Simulation summary

LaYGaIn (F-43m) was studied in DFT-PBEsol, where its incompressibility equals 62 GPa.

Within DFT-PBEsol, SnSi2Ge3N8 (Pm) (remark: doubtful: two programs disagree under PBEsol) is found to have a ΔH$_{f}$ of -0.39 eV per atom.